formula & case & functional & remark & result \\
\hline
a-SiO2 with an OH site density of 4.1 sites/nm² & reaction Mo(MeCp)(CO)2(NO) → Mo(MeCp)(CO)(NO)* + CO (Mo(MeCp)(CO)2(NO) = dicarbonyl(methylcyclopentadienyl)(nitrosyl)molybdenum) at a full inhibitor layer of bis(dimethylamino)dimethylsilane (bound by SiMe2(NMe2)2 + H* → SiC4H12N* + C2H7N; 2.1 per nm²), less one molecule per cell,, surface cell area 1.45 nm², p = 10 Pa & transition-state theory on ωB97M-V//r2SCAN+rVV10 & not checked against measurements; one patch of a glass that a learned potential made; the reference layer relaxed to a lower form; the slab has a lower form; with estimated vibrations & log10 of the net rate per site in s⁻¹, ignoring competing reactions (150 °C) -13.4; log10 of the net rate per site in s⁻¹, ignoring competing reactions (250 °C) -11.2; log10 of the net rate per site in s⁻¹, ignoring competing reactions (350 °C) -9.7 \\
pristine Cu(111) & reaction [C6H5O]* + HfCl4 → Cl* + [C6H5O]HfCl3 at a full inhibitor layer of phenol (bound by phenol → C6H5O* + ½ H2; 4.7 per nm²), surface cell area 1.48 nm², p = 10 Pa & transition-state theory on optB88-vdW//r2SCAN+rVV10 & not checked against measurements; a lower path may exist; from a constrained structure, not a true saddle; the top may be a constrained point on the way into the layer; with estimated vibrations & log10 of the net rate per site in s⁻¹, ignoring competing reactions (150 °C) -6.2; log10 of the net rate per site in s⁻¹, ignoring competing reactions (250 °C) -4.9; log10 of the net rate per site in s⁻¹, ignoring competing reactions (350 °C) -4.0 \\
(2×1) oxygen-covered W(110) surface (½ ML in threefold sites) & reaction Hf(NMe2)4 → C8H23HfN4* + H* (by C-H scission, on the surface's metal atoms; Hf(NMe2)4 = tetrakis(dimethylamido)hafnium) at a full inhibitor layer of aniline (bound by aniline → C6H6N* + ½ H2; 3.5 per nm²), less one molecule per cell,, surface cell area 1.70 nm², p = 10 Pa & transition-state theory on rev-vdW-DF2//r2SCAN+rVV10 & not checked against measurements; a product has no bond to the surface, and might desorb; assumes that the H is carried off; with estimated vibrations & log10 of the net rate per site in s⁻¹, ignoring competing reactions (150 °C) -3.0; log10 of the net rate per site in s⁻¹, ignoring competing reactions (250 °C) -3.8; log10 of the net rate per site in s⁻¹, ignoring competing reactions (350 °C) -4.3 \\
pristine Ru(0001) & reaction C4H11O3Si* + H2O → Si(nBu)(OH)3 + OH* at a full inhibitor layer of butyltrihydroxysilane (bound by Si(nBu)(OH)3 → SiC4H11O3* + ½ H2; 5.1 per nm²), surface cell area 1.57 nm², p = 10 Pa & transition-state theory on optB88-vdW//r2SCAN+rVV10 & r2SCAN+rVV10 missed its lab check on layers' densities and losses; a lower path may exist; an upper limit & log10 of the net rate per site in s⁻¹, ignoring competing reactions (150 °C) -6.2; log10 of the net rate per site in s⁻¹, ignoring competing reactions (250 °C) -4.9; log10 of the net rate per site in s⁻¹, ignoring competing reactions (350 °C) -4.0; log10 of the net rate per site in s⁻¹, ignoring competing reactions (450 °C) -3.3 \\
bare TiN(100) & reaction WCl5 → WCl4* + Cl* at a full inhibitor layer of bis(dimethylamino)dimethylsilane (bound by SiMe2(NMe2)2 → SiC4H12N* + C2H6N*; 1.1 per nm²), 1.78 nm² cell, gas at 10 Pa & transition-state theory on optB88-vdW//r2SCAN+rVV10 & not checked against measurements; a higher saddle may lie on the way; its electronic state is in doubt; no saddle was found; the product can fall back, so it assumes a further step that takes 1 s; the products lie above the transition state; with estimated vibrations & log10 of the net rate per site in s⁻¹, ignoring competing reactions (250 °C) -7.9; log10 of the net rate per site in s⁻¹, ignoring competing reactions (400 °C) -6.1; log10 of the net rate per site in s⁻¹, ignoring competing reactions (550 °C) -5.0 \\
pristine Mo(110) & reaction MoO2Cl2 → MoO2Cl* + Cl* at a full inhibitor layer of phenylphosphonic acid (bound by PhPO3H2 → PC6H6O3* + ½ H2; 2.0 per nm²), surface cell area 1.54 nm², p = 10 Pa & transition-state theory on rev-vdW-DF2//r2SCAN+rVV10 & not checked against measurements; an unconfirmed saddle; other bonds change too; the product can fall back, so it assumes a further step that takes 1 s; with estimated vibrations & log10 of the net rate per site in s⁻¹, ignoring competing reactions (250 °C) -4.5; log10 of the net rate per site in s⁻¹, ignoring competing reactions (400 °C) -3.6; log10 of the net rate per site in s⁻¹, ignoring competing reactions (550 °C) -5.0 \\
a-HfO2 with an OH site density of 6.7 sites/nm² & reaction C2H3O2* + H2O → AcOH + OH* at a full inhibitor layer of acetic acid (bound by AcOH + OH* → C2H3O2* + H2O; 6.7 per nm²), surface cell area 1.19 nm², p = 10 Pa & transition-state theory on ωB97M-V//r2SCAN+rVV10 & r2SCAN+rVV10 missed its lab check on layers' densities and losses; a lower path may exist; an unconfirmed saddle; one patch of a glass that a learned potential made; the loss may only thin the layer; the top comes before the co-reactant splits; with estimated vibrations & log10 of the net rate per site in s⁻¹, ignoring competing reactions (150 °C) -6.7; log10 of the net rate per site in s⁻¹, ignoring competing reactions (250 °C) -4.3; log10 of the net rate per site in s⁻¹, ignoring competing reactions (350 °C) -2.7; log10 of the net rate per site in s⁻¹, ignoring competing reactions (450 °C) -1.7 \\
amorphous Si3N4 surface with 4.3 NH2 nm⁻² and 4.3 NH nm⁻² & reaction [C7H5O2]* + MoO2Cl2 → Cl* + [C7H5O2]MoO2Cl at a full inhibitor layer of benzoic acid (bound by PhCOOH + NH2* → C7H5O2* + NH3; 4.3 per nm²), less one molecule per cell,, surface cell area 1.16 nm², p = 10 Pa & transition-state theory on HSE06-D3(BJ)//r2SCAN+rVV10 & not checked against measurements; an unconfirmed saddle; its edge-sharing tetrahedra may be unusually reactive; one patch of a glass that a learned potential made; the slab has a lower form; with estimated vibrations & log10 of the net rate per site in s⁻¹, ignoring competing reactions (250 °C) -12.6; log10 of the net rate per site in s⁻¹, ignoring competing reactions (400 °C) -9.9; log10 of the net rate per site in s⁻¹, ignoring competing reactions (550 °C) -8.2 \\
wurtzite-structure (B4) CoO(0001) with 5.7 bridging OH per nm², standing in for the native oxide of cobalt & reaction C4H12NOSi* + H* → C4H13NOSi at a full inhibitor layer of bis(dimethylamino)dimethylsilane (bound by SiMe2(NMe2)2 + H* → SiC4H12N* + C2H7N; 2.8 per nm²), surface cell area 1.40 nm² & transition-state theory on HSE06-D3(BJ)//r2SCAN+rVV10 & r2SCAN+rVV10 missed its lab check on layers' densities and losses; the saddle may be that of another motion & log10 of the net rate per site in s⁻¹, ignoring competing reactions (150 °C) -13.4; log10 of the net rate per site in s⁻¹, ignoring competing reactions (250 °C) -7.2; log10 of the net rate per site in s⁻¹, ignoring competing reactions (350 °C) -3.5; log10 of the net rate per site in s⁻¹, ignoring competing reactions (450 °C) -1.1 \\